DFT results

formula	system	functional	remark	initial-state part of BE(Ta 4f7/2) − BE(4f7/2 of Ta bonded to 5 Cl in TaCl₅ gas) [eV]
hydroxylated wurtzite ZnO(0001), with 5.6 bridging OH per nm²	Ta atom (in Cl4Ta; bonded to 4 Cl, and to 2 O of the surface) of reacted TaCl5 (split into Cl4Ta (on O and Zn) and Cl (on Zn)), coverage 0.92 per nm²	r2SCAN ΔSCF on r2SCAN+rVV10 geometries	not checked against measurements; the slab has an unscreened polarization field; other products may be lower; less sure for a transition metal in a compound	-3.21